Task: estimate the DFT-HSE06 result for Zn2GeO4 (space group P4122) (carriers: electrons).
Answer: HSE06 electron effective mass along the lightest direction 0.28 m0, effective mass m* of electrons along the axis of largest mass from the HSE06 hybrid functional 0.29 m0, density of states effective mass for electrons mde with the HSE06 hybrid functional 0.28 m0, assured DOS mass md* for electrons from HSE06 0.28 m0, HSE06 conduction-band complexity factor 1.0 and assured n-type complexity factor calculated with the HSE06 hybrid functional 1.0

Task: estimate the a calculation of masses (PBEsol's bands fitted to HSE06's, with spin-orbit coupling) result for rhombohedral I2Pb2Te (space group R-3m) (carriers: electrons).
Answer: HSE06 electron effective mass along the lightest direction 0.13 m0, effective mass m* of electrons along the axis of largest mass from the HSE06 hybrid functional 2.04 m0, density of states effective mass for electrons mde with the HSE06 hybrid functional 0.28 m0, assured DOS mass md* for electrons from HSE06 0.28 m0, HSE06 conduction-band complexity factor 1.8 and assured n-type complexity factor calculated with the HSE06 hybrid functional 1.8

Task: estimate the a calculation of masses (PBEsol's bands fitted to HSE06's, with spin-orbit coupling) result for hexagonal CaLiSb (space group P-62m) (carriers: both).
Answer: HSE06 electron effective mass along the lightest direction 0.12 m0, effective mass m* of electrons along the axis of largest mass from the HSE06 hybrid functional 1.21 m0, density of states effective mass for electrons mde with the HSE06 hybrid functional 0.54 m0, assured DOS mass md* for electrons from HSE06 0.54 m0, HSE06 conduction-band complexity factor 2.3 and assured n-type complexity factor calculated with the HSE06 hybrid functional 2.3

Q: What does a calculation of masses (PBEsol's bands fitted to HSE06's, without spin-orbit coupling) give for rhombohedral AlGaO3 (space group R-3) (carriers: electrons)?
A: The HSE06 electron effective mass along the lightest direction is 0.34 m0 and the HSE06 minimum direct CB1–CB2 splitting near the CBM is 2.93 eV.